Calculated properties

Task: estimate the optB88-vdW//r2SCAN+rVV10 result for the reaction OMe* + BuSH → SBu* + MeOH (BuSH = butanethiol) on α-cristobalite SiO₂(101) surface with 4.9 OCH₃ groups per nm² (1.63 nm² supercell) (remark: not checked against measurements).
Answer: reaction energy from the separated reactants to the adsorbed products -0.18 eV, E(separated products) − E(separated reactants) 0.29 eV and by-product desorption energy 0.47 eV

Q: What does RPBE//rev-vdW-DF2 give for the surface step CCHCHC(O)CHC* + O* → CCHC(O)CHCC* + OH* on the (110) face of molybdenum (remark: not checked against measurements)?
A: The reaction energy with each species adsorbed separately is 1.07 eV.

Task: estimate the r2SCAN+rVV10//rev-vdW-DF2 result for the transfer of one O atom from adsorbed CH₃C(O)₂CHC(CH₃)O to the Ru(10-11) surface to leave adsorbed acetylacetonate (acac: acetylacetonate) (remark: not checked against measurements).
Answer: reaction energy with each species adsorbed separately -1.06 eV

Q: What does r2SCAN+rVV10 give for the reaction Ru(tmm)(CO)3 → Ru(tmm)(CO)2* + CO* (with further changes of bonds; Ru(tmm)(CO)3 = tricarbonyl(trimethylenemethane)ruthenium) on pristine C54-TiSi₂(001) (1.57 nm² supercell) (remark: not checked against measurements; other bonds change too; the slab has a lower form)?
A: The annealed-surface reaction energy, separated reactants to adsorbed products is -3.96 eV.